Relaxed structures from a DFT study of the aqueous cleavage of the Si-As bond of SiH2(OH)-AsH2 (a cluster model of arsenic-doped silicon) by OH⁻ with N(CH3)4⁺; 3 further explicit waters, its parts already together

They can include metastable forms and fragments. Learned potentials proposed many of the starting structures.

The reactants' complex (1 As, 4 C, 24 H, 1 N, 5 O and 1 Si atoms, singlet), relaxed in B3LYP-D4 in a continuum of water:
36
pbc="F F F"
O -1.917 -1.164 0.605
Si -2.288 -0.943 -0.947
As -0.725 -2.108 -2.345
O -1.305 0.719 2.335
C 1.518 0.317 -0.016
N 1.561 1.591 -0.805
C 2.952 2.148 -0.777
C 0.612 2.582 -0.201
C 1.161 1.32 -2.224
O -3.512 -2.489 2.261
O 0.738 -0.958 3.307
O 0.116 -2.739 1.216
H -2.059 0.782 2.939
H -3.678 -1.389 -1.273
H -2.2 0.49 -1.366
H -1.444 -1.719 -3.636
H -1.464 -3.44 -2.236
H -1.578 0.033 1.65
H 1.835 0.533 1.01
H 0.492 -0.064 -0.019
H 2.194 -0.407 -0.484
H 2.969 3.076 -1.361
H 3.226 2.347 0.265
H 3.631 1.407 -1.216
H 0.66 3.51 -0.782
H -0.399 2.16 -0.235
H 0.913 2.763 0.838
H 1.861 0.592 -2.65
H 1.2 2.263 -2.782
H 0.143 0.915 -2.228
H -2.916 -2.004 1.619
H -3.037 -3.308 2.462
H 0.044 -0.304 3.066
H 0.637 -1.643 2.609
H 0.716 -2.715 0.455
H -0.656 -2.154 0.947

The products' complex (1 As, 4 C, 24 H, 1 N, 5 O and 1 Si atoms, singlet), relaxed in B3LYP-D4 in a continuum of water:
36
pbc="F F F"
O 2.576 -1.586 -0.183
Si 3.393 -0.38 0.632
As -2.188 1.527 2.157
O 0.464 -0.778 2.822
C -2.321 0.572 -1.99
N -0.977 -0.033 -1.718
C -0.421 -0.612 -2.983
C -0.048 1.024 -1.202
C -1.115 -1.117 -0.691
O 2.517 0.398 1.716
O 0.872 -3.06 1.426
O 1.46 2.791 1.457
H -0.313 -0.232 2.606
H 3.88 0.496 -0.477
H 4.599 -1.013 1.26
H -3.387 1.264 1.255
H -3.022 2.213 3.233
H 0.632 -2.274 1.987
H -2.713 0.984 -1.053
H -2.2 1.366 -2.737
H -2.985 -0.213 -2.37
H -0.331 0.192 -3.723
H -1.107 -1.388 -3.343
H 0.563 -1.042 -2.764
H 0.923 0.561 -0.998
H 0.049 1.805 -1.964
H -0.47 1.437 -0.28
H -0.126 -1.547 -0.508
H -1.511 -0.673 0.23
H -1.802 -1.878 -1.078
H 1.863 1.87 1.53
H 1.251 -0.299 2.399
H 2.01 -2.18 0.367
H 1.316 -3.675 2.029
H -1.835 2.836 1.461
H 0.503 2.643 1.497

An intermediate (1 As, 4 C, 24 H, 1 N, 5 O and 1 Si atoms, singlet), relaxed in B3LYP-D4 in a continuum of water:
36
pbc="F F F"
O -0.83 -2.495 0.619
Si -0.604 -2.44 -1.068
As 1.965 -3.178 -0.736
O -2.194 -0.765 2.223
C 2.265 2.691 0.712
N 1.527 1.514 0.149
C 2.466 0.68 -0.67
C 0.403 1.997 -0.718
C 0.971 0.689 1.271
O -2.843 0.697 -1.787
O -2.241 -1.881 -1.352
O -2.928 1.571 0.873
H -0.035 -2.794 1.086
H -0.711 -3.716 -1.828
H -0.039 -1.249 -1.749
H 1.742 -4.499 0.01
H 2.369 -2.447 0.549
H -1.727 -1.397 1.62
H 2.664 3.283 -0.12
H 3.081 2.319 1.343
H 1.564 3.289 1.306
H 1.909 -0.171 -1.076
H 2.865 1.301 -1.48
H 3.276 0.329 -0.02
H -0.125 1.124 -1.119
H 0.825 2.597 -1.533
H -0.275 2.602 -0.106
H 0.284 1.313 1.854
H 0.438 -0.167 0.846
H 1.804 0.347 1.896
H -2.92 1.308 -0.075
H -2.643 -0.269 -1.645
H -3.709 0.713 -2.221
H -2.95 -2.396 -0.938
H -2.672 0.75 1.351
H -2.975 -1.248 2.533

An intermediate (1 As, 4 C, 24 H, 1 N, 5 O and 1 Si atoms, singlet), relaxed in B3LYP-D4 in a continuum of water:
36
pbc="F F F"
O -1.53 -2.001 3.096
Si -2.4 -2.201 1.712
As 1.109 -0.029 2.585
O 3.455 0.275 0.165
C -1.268 1.856 -2.505
N -0.707 1.481 -1.168
C -1.657 1.906 -0.089
C -0.51 -0.004 -1.106
C 0.613 2.164 -0.968
O 2.657 -1.802 -1.441
O 1.036 -2.841 0.532
O -1.635 -3.14 0.598
H -0.727 -1.395 3.028
H -2.711 -0.874 1.127
H -3.645 -2.911 2.078
H 1.694 0.208 3.98
H 0.361 1.304 2.579
H 4.323 0.098 0.56
H -1.406 2.944 -2.533
H -0.559 1.541 -3.281
H -2.229 1.345 -2.635
H -1.234 1.617 0.88
H -2.616 1.4 -0.252
H -1.782 2.994 -0.145
H -1.483 -0.49 -1.239
H -0.086 -0.258 -0.129
H 0.178 -0.296 -1.907
H 1.003 1.884 0.017
H 1.299 1.833 -1.756
H 0.456 3.248 -1.026
H 2.819 0.245 0.934
H 2.967 -1.023 -0.914
H 1.552 -2.51 -0.244
H 1.129 -2.129 1.196
H 2.191 -1.423 -2.202
H -0.654 -3.016 0.471
